DFT results

r2SCAN+U predicts that CaCo3(P2O7)2 (P21/c) has an elastic constant (C11) of 155 GPa, an elastic constant (C12) of 61.5 GPa, an elastic constant (C13) of 76.3 GPa, an elastic constant (C22) of 145 GPa, an elastic constant (C23) of 78.2 GPa and an elastic constant (C33) of 206 GPa.
r2SCAN meta-GGA gives Ca2Ag2Ge (C2/c) an elastic constant (C46) of 7.5 GPa.
r2SCAN meta-GGA gives La2RhZn (P2_1/m) an elastic constant (C46) of 2.1 GPa.
r2SCAN meta-GGA gives CaZn2WN4 (Pmn2_1) an elastic constant (C11) of 225 GPa, an elastic constant (C12) of 122 GPa, an elastic constant (C13) of 106 GPa, an elastic constant (C22) of 165 GPa, an elastic constant (C23) of 79.6 GPa and an elastic constant (C33) of 200 GPa.
r2SCAN meta-GGA predicts that Ti4Nb2C3P3 (C2/c) has an elastic constant (C46) of -0.1 GPa.
r2SCAN meta-GGA predicts that Nb2NiCu (P4/mmm) has an elastic constant (C11) of 217 GPa, an elastic constant (C12) of 205 GPa, an elastic constant (C13) of 144 GPa, an elastic constant (C33) of 283 GPa, an elastic constant (C44) of 109 GPa and an elastic constant (C66) of 78.4 GPa.
r2SCAN+rVV10 gives C9H7AgN2 (P21) an elastic constant (C44) of 1.5 GPa, an elastic constant (C55) of 8.9 GPa, an elastic constant (C66) of 2.5 GPa, an elastic constant (C15) of 0.3 GPa, an elastic constant (C25) of -1.3 GPa and an elastic constant (C35) of -16.7 GPa.
r2SCAN+rVV10 predicts that C26H46Si2 (P-1) has an elastic constant (C44) of 5.1 GPa, an elastic constant (C55) of 7.1 GPa, an elastic constant (C66) of 6.7 GPa, an elastic constant (C14) of -0.6 GPa, an elastic constant (C15) of 2.8 GPa and an elastic constant (C16) of -0.8 GPa.
r2SCAN meta-GGA gives NaSmP4O12 (P2_1/c) an elastic constant (C44) of 25.3 GPa, an elastic constant (C55) of 30.6 GPa, an elastic constant (C66) of 42.1 GPa, an elastic constant (C15) of 2.2 GPa, an elastic constant (C25) of -0.6 GPa and an elastic constant (C35) of 4.7 GPa.
r2SCAN meta-GGA gives Sc3Rh4In (R-3m) an elastic constant (C11) of 246 GPa, an elastic constant (C12) of 112 GPa, an elastic constant (C13) of 114 GPa, an elastic constant (C33) of 242 GPa, an elastic constant (C44) of 74.5 GPa and an elastic constant (C14) of 3.3 GPa.
r2SCAN meta-GGA predicts that BaMg2GaGe (I4mm) has an elastic constant (C11) of 88.2 GPa, an elastic constant (C12) of 25.5 GPa, an elastic constant (C13) of 26.3 GPa, an elastic constant (C33) of 76.5 GPa, an elastic constant (C44) of 47.2 GPa and an elastic constant (C66) of 35.5 GPa.
r2SCAN+rVV10 predicts that RbEuAsS3 (P2_1/c) has an elastic constant (C44) of 18.1 GPa, an elastic constant (C55) of 9.9 GPa, an elastic constant (C66) of 16.4 GPa, an elastic constant (C15) of -1.0 GPa, an elastic constant (C25) of 0.3 GPa and an elastic constant (C35) of -7.2 GPa.
r2SCAN meta-GGA gives Ba2RhPt3In4 (P-4m2) (remark: elastically unstable) an elastic constant (C11) of 104 GPa, an elastic constant (C12) of 63.2 GPa, an elastic constant (C13) of 75.3 GPa, an elastic constant (C33) of 110 GPa, an elastic constant (C44) of 5.2 GPa and an elastic constant (C66) of -3.5 GPa.
r2SCAN meta-GGA gives Rh2IrTe6 (C2/m) an elastic constant (C46) of 3.6 GPa.
r2SCAN meta-GGA predicts that LaRhPdAl2 (P4/nmm) has an elastic constant (C11) of 162 GPa, an elastic constant (C12) of 95.4 GPa, an elastic constant (C13) of 83.2 GPa, an elastic constant (C33) of 153 GPa, an elastic constant (C44) of 35.4 GPa and an elastic constant (C66) of 39.3 GPa.
r2SCAN meta-GGA predicts that BiRhO3 (Pnma) has an elastic constant (C11) of 296 GPa, an elastic constant (C12) of 152 GPa, an elastic constant (C13) of 172 GPa, an elastic constant (C22) of 328 GPa, an elastic constant (C23) of 121 GPa and an elastic constant (C33) of 249 GPa.
r2SCAN+rVV10 gives Sc5GeTe5 (C2/m) an elastic constant (C44) of 30.6 GPa, an elastic constant (C55) of 48.1 GPa, an elastic constant (C66) of 30.1 GPa, an elastic constant (C15) of -14.5 GPa, an elastic constant (C25) of 0.9 GPa and an elastic constant (C35) of 10.6 GPa.
r2SCAN meta-GGA gives Sc3CuAl2 (P4/mmm) an elastic constant (C11) of 131 GPa, an elastic constant (C12) of 51.0 GPa, an elastic constant (C13) of 74.5 GPa, an elastic constant (C33) of 108 GPa, an elastic constant (C44) of 80.3 GPa and an elastic constant (C66) of 74.5 GPa.
r2SCAN+rVV10 gives C14H28N4O18S2V2 (P-1) an elastic constant (C11) of 33.1 GPa, an elastic constant (C12) of 21.2 GPa, an elastic constant (C13) of 17.0 GPa, an elastic constant (C22) of 38.6 GPa, an elastic constant (C23) of 22.7 GPa and an elastic constant (C33) of 37.4 GPa.
r2SCAN meta-GGA gives Ta5Fe (P4/mmm) an elastic constant (C11) of 285 GPa, an elastic constant (C12) of 157 GPa, an elastic constant (C13) of 160 GPa, an elastic constant (C33) of 277 GPa, an elastic constant (C44) of 76.1 GPa and an elastic constant (C66) of 68.6 GPa.
r2SCAN meta-GGA gives Ta4Ru5Rh (C2/m) an elastic constant (C46) of -26.1 GPa.
r2SCAN meta-GGA gives Ca2Pt2GaSn3 (Cm) an elastic constant (C11) of 99.2 GPa, an elastic constant (C12) of 46.7 GPa, an elastic constant (C13) of 32.3 GPa, an elastic constant (C22) of 147 GPa, an elastic constant (C23) of 87.1 GPa and an elastic constant (C33) of 105 GPa.
r2SCAN+U predicts that Cu3Fe2(SeO3)6 (P21/c) has an elastic constant (C46) of -0.3 GPa.
r2SCAN meta-GGA gives Mn5Ru3 (Cmmm) an elastic constant (C44) of 125 GPa, an elastic constant (C55) of 131 GPa and an elastic constant (C66) of 140 GPa.